First-principles data

Compound & Theory & Minimum Rh(ads)-Rh(surf) bond distance [Å] & Minimum adsorbate–surface P–Rh distance [Å] & Rh–C bond distance in the adsorbate [Å] & Longest intra-adsorbate Rh-P bond length [Å] & Longest intra-adsorbate F-P bond length [Å] \\
\hline
Rh(CH3)(PF3)2 adsorbed on Rh(111) & rev-vdW-DF2 & 2.50 & 2.19 & 2.08 & 2.57 & 1.62 \\